Simulation summary

Q: What does PBEsol+SOC give for the Ir-Co compound IrCo4 (#87)?
A: The mean density of states in a window of roughly ±0.2 eV centred on E_F is 1.561 states/eV per atom, the maximum spin magnetic moment on a single atom is 1.565 μB and the largest magnitude of the atomic orbital moment μ_L is 0.099 μB.

Q: What does rVV10 give for the Mg-Sc-Pt compound Mg8ScPt6 (#148)?
A: The mean density of states in a window of roughly ±0.4 eV centred on E_F is 0.388 states/eV per atom.